Calculated properties

Crystal	Space group	Method	Average DOS within approximately ±0.2 eV of the Fermi level [states/eV per atom]
Pt4S	P-421c	HSEsol	0.235